ordered Mg₂.₅Zn₀.₅Ga (P6₃/mmc, no. 194), Ca on the Mg site (Ca_Mg) (4-fold site), 1 out of 30 / HSE06 hybrid DFT / mean density of states in a window of roughly ±0.4 eV centred on EF 0.242 states/eV per atom
Ta₂BP (P6₃/mmc, no. 194), neutral native P interstitial (Pᵢ), 32-atom supercell / r2SCAN-L / mean density of states in a window of roughly ±0.4 eV centred on EF 0.295 states/eV per atom
Hf₃Ta₄NbC₈ (Cm, no. 8), P on the C site (P_C) (site 2 of 8), 1 out of 24 / HSE06 hybrid DFT / mean density of states in a window of roughly ±0.4 eV centred on EF 0.234 states/eV per atom
Ni₂SnSb (Pmmn, no. 59) / vdW-DF2 / mean density of states in a window of roughly ±0.4 eV centred on EF 0.495 states/eV per atom